- Ca2MgPd3Sb4 (calcium magnesium palladium antimonide) [P-4m2], neutral Sb interstitial (Sb_i), 30-atom host supercell: r2SCAN+D3(BJ)+SOC density of electronic states g(E) within roughly 0.4 eV on either side of the Fermi level 0.332 states/eV per atom